Calculated properties

K2S2O7 (No. 15); r2SCAN; G-modulus 13 GPa; Young's modulus (Y) 33 GPa
BaSb2O6 (P-31m), (0001) surface; r2SCAN; surface energy γ 0.8 J/m²